First-principles data

Crystal  Space group  System  Theory  Remark  Result
trigonal Hf2Se3  P-31c, #163  neutral hafnium self-interstitial (Hf_{i}), 40-atom supercell  MS2  -  density of states within about 0.4 eV of the Fermi energy 0.503 states/eV per atom
orthorhombic Ba2Au3AgGa4  C222, #21  barium-site cesium (Cs_{Ba}), sublattice concentration 1/6  WC  -  density of states within about 0.4 eV of the Fermi energy 0.520 states/eV per atom
Nb3Co8Al  P3m1  neutral Nb-on-Co antisite (site 1 of 4), 36-atom cell  DFT-PBEsol  -  density of states within about 0.4 eV of the Fermi energy 1.260 states/eV per atom; spin polarisation near the Fermi level -2.70 %; total magnetic moment per cell 3.123 μB; maximum local spin moment 0.509 μB
tetragonal TiCu6GeSe8  I-4m2, #119  -  DFT-HSE06  -  density of states within about 0.4 eV of the Fermi energy 0.471 states/eV per atom
cubic MnZn12  Im-3, #204  -  DFT-PBEsol  -  density of states within about 0.4 eV of the Fermi energy 0.407 states/eV per atom; spin polarisation near the Fermi level -9.31 %; maximum local spin moment 2.324 μB
tetragonal Sc5AuAl4  P4/mmm, #123  -  r2SCAN+SOC  -  density of states within about 0.4 eV of the Fermi energy 0.617 states/eV per atom
LaCr2P2  I4/mmm  -  mTASK  -  density of states within about 0.4 eV of the Fermi energy 0.510 states/eV per atom; spin polarisation near the Fermi level -24.55 %; maximum local spin moment 2.801 μB
hexagonal TaIrRh  P6_3/mmc, #194  -  N12  -  density of states within about 0.4 eV of the Fermi energy 0.665 states/eV per atom
rhombohedral TiTaW2Mo4  R-3m, #166  titanium-site niobium (Nb_{Ti}), 25% Nb substitution  DFT-r2SCAN  -  density of states within about 0.4 eV of the Fermi energy 0.582 states/eV per atom
lacunar spinel V4GaSe8  F-43m, #216  vanadium-site iron (Fe_{V}), 6.25% Fe substitution  DFT-PBEsol  -  density of states within about 0.4 eV of the Fermi energy 0.446 states/eV per atom; spin polarisation near the Fermi level -18.08 %; total magnetic moment per cell 16.99 μB; maximum local spin moment 1.140 μB
trigonal ZrNbTe4  P-3m1, #164  neutral tellurium on the niobium site (Te_{Nb}), 24-atom supercell  HISS  -  density of states within about 0.4 eV of the Fermi energy 0.325 states/eV per atom
orthorhombic ordered V3Sn0.25Ge0.75  Pmmm, #47  germanium-site aluminum (Al_{Ge}) (site 2 of 2), sublattice concentration 1/6  DFT-HSE06  doubtful: the cell isn't fully relaxed  density of states within about 0.4 eV of the Fermi energy 0.725 states/eV per atom
trigonal Ti9VSi6  P312, #149  neutral oxygen at an interstitial site (O_{i}), 32-atom supercell  OFR2  -  density of states within about 0.4 eV of the Fermi energy 0.630 states/eV per atom
Sc4GaTe2Se  P2/m  neutral Te vacancy (site 1 of 2), 32-atom cell  DFT-PBEsol  -  density of states within about 0.4 eV of the Fermi energy 0.495 states/eV per atom
trigonal Zr6CoSe2  P31m, #157  neutral vacant selenium site (Va_{Se}), 27-atom supercell  DFT-r2SCAN  -  density of states within about 0.4 eV of the Fermi energy 0.837 states/eV per atom
tetragonal LaAg8Zn4  I4/mmm, #139  silver-site magnesium (Mg_{Ag}) (12-fold site), 12.5% Mg substitution  DFT-PBEsol  -  density of states within about 0.4 eV of the Fermi energy 0.401 states/eV per atom